Formula, Case, Functional, Remark, Result
hydrogenated amorphous silicon carbonitride (SiCN:H) with 39% H (modelled as Si36N22C28H54), "reaction Si-C + H2O → Si-OH + H-C of one molecule with one Si-C bond, at one 1.91 Å bond picked for a low transition state, with the attacked Si bonded to 1 N and 3 C, and the leaving C to 4 Si at angles of 99°, 102° and 108° to the bond", r²SCAN+rVV10, "the glass is a bond-switching model; other bonds change too; the highest of 3 saddles; rough, as the saddle's unstable mode wasn't resolved", ZPE correction to the barrier measured from the separated reactants (free gas and empty glass) 0.09 eV
2-electron reduction of aqueous [SnF2(OH)3(H2O)]⁻ to [SnF2(OH)]⁻ with uptake of 2 H⁺ and loss of 3 H2O, -, ωB97M-V/SMD//B3LYP-D4 with 12 explicit outer waters, the method's mean absolute error on like measurements is 0.19 V, standard electrode potential relative to the standard hydrogen electrode (SHE) 0.12 V
the reaction Ru(C2H5)Cp(CO)2* → Ru(CH3CH)Cp(CO)2* + H* on Ru(0001) precovered with 7.5 H per nm², 1.59 nm² cell, harmonic transition-state theory on RPBE//rev-vdW-DF2, "may be too fast, as any rise to the separated fragments isn't counted", "decadic logarithm of the forward rate coefficient in s⁻¹ at 200 °C 10.2; decadic logarithm of the forward rate coefficient in s⁻¹ at 300 °C 10.7; decadic logarithm of the forward rate coefficient in s⁻¹ at 400 °C 11.1; log10(reaction probability per collision from the gas) at 300 °C, site blocking by the layer ignored -8.7"
8-formula-unit SrTiO3 perovskite supercell with 4 Hf substituted for Ti, "single SQS, relaxed to zero stress", HSE06 on r²SCAN+rVV10 geometries, not checked against measurements, ΔEf w.r.t. 0.5 SrTiO3 + 0.5 SrHfO3 (both perovskite) 78.9 meV per formula unit